Computed values

MgYCa₂ (P4mm) by r2SCAN => logarithmic derivative of the magnetic moment with respect to volume 0.13, modulus of hydrostatic compression 25.8 GPa
Mo₃ScZnO₈ (Cc) by r2SCAN+U => B/G 3.04, P-wave velocity V_P 6.21 km/s, transverse speed of sound 2.97 km/s, average elastic wave velocity v_m 3.34 km/s, characteristic Debye temperature Θ 432 K, theoretical minimum κ_L 1.3 W/m·K
AcBa₂KF₈ (I4̄m2) by r2SCAN => average electron effective mass 0.53 mₑ
CaRhN (P4/mmm) by r2SCAN => mean atomic volume 16.1 A^3/atom
SrLaIr4Ge4 (P4/mmm) by r2SCAN => formation energy from the elements -0.78 eV/atom
Zr3PtAl3Ge2 (P-62m) by r2SCAN => bare Drude plasma energy 2.80 eV, lowest bare plasma energy over all polarisations 1.99 eV, lowest-energy plasmon 17.38 eV, α_s (opaque sample) 47 %, visible light transmittance of a 10 nm film 24 %, width of the energy range where the principal components of Re ε differ in sign 0.00 eV
Ti₄Mg₂CN (P3̄m1) by r2SCAN => nitrogen electric field gradient (V_zz) -0.28 ×10²¹ V/m², electric field gradient asymmetry η at the nitrogen nucleus 0.00, magnitude of C_Q(N) 0.140 MHz, position of the highest-frequency peak in the nitrogen NQR spectrum 0.105 MHz
RuFe₄W (F4̄3m) by r2SCAN (remark: metallic, and in good metals electrons carry most of the heat) => B/G 2.25, P-wave velocity V_P 5.46 km/s, transverse speed of sound 2.89 km/s, average elastic wave velocity v_m 3.23 km/s, characteristic Debye temperature Θ 414 K, theoretical minimum κ_L 1.2 W/m·K